Simulation summary

crystal	space group	system	theory	remark	theoretical electronic band gap [eV]
YNiAu	P21/c	-	HSE12s	-	0.00
LaNi4Si2	I4/mcm	(101) surface, 10.3 Å film	DFT-LDA	-	0.00
TaMo5	P-3m1	(10-10) surface, 7.7 Å film	r2SCAN meta-GGA	-	0.00
BaPdZn2	Cmcm	(001) slab, 3.8 Å film	HSE06 hybrid DFT	-	0.00
Hf2Co4Ga3	C2/m	(010) slab, 8.6 Å film	HSE06 hybrid DFT	-	0.00
CdHg2SeTe2	Cmc21	(100) slab, 20.2 Å film	HSE06 hybrid DFT	-	1.07
Ce2O2S	P-3m1	(11-20) surface, 7.8 Å film	HSE06 hybrid DFT	doubtful	1.68
LaY2RhPd2Sn3	Amm2	(010) surface, 6.5 Å film	DFT (PBEsol)	-	0.00
ordered Sc2Si1.5Ge0.5O7	R-3m	-	HSE06 hybrid DFT	-	5.46
Zr3CoSi2	Pnma	-	HSEsol	-	0.00
KCuH2	C2/m	(110) surface, 12.5 Å film	HISS	-	2.98
ordered Hf0.5Zr0.5SSe	C2/m	-	optB88-vdW	-	0.67
ordered In0.75Ga0.25Se0.75S0.25	Pm	2D sheet, 2 layers	TM	-	1.40
Rb2CdPb	Cmcm	-	EV93	-	0.32
MgAgBi	P4/nmm	(001) slab, 20.6 Å film	DFT (PBEsol)	-	0.00
ordered Cs2PdTe0.5Se1.5	Pm	-	HSE06 hybrid DFT	-	1.88